{"compound": "product-side complex on the gas-phase ligand-exchange pathway from PtF₆ + SiH₂Cl₂ to PtClF₅ + SiH₂ClF", "system": "triplet", "method": "ωB97X-D3(BJ)", "spin density summed over the first reactant's atoms": 1.04}
{"compound": "the transition state of the gas-phase ligand exchange MoH3Cl + SiH4 → MoH4 + SiH3Cl", "system": "triplet path", "method": "ωB97X-D3(BJ)", "spin density summed over the first reactant's atoms": 1.89}